First-principles data

## monoclinic MgSb2(010) slab (space group No. 11), 10.1 Å thick film
PBEsol results
work function: 4.10 eV

## hexagonal WSiC2(11-20) slab (space group No. 186), 4.6 Å thick film
PBEsol results
work function: 4.74 eV